formula  symmetry  system  method  surface energy [J m-2]
La3PbC  Pm-3m  (100) surface  DFT-r2SCAN  0.74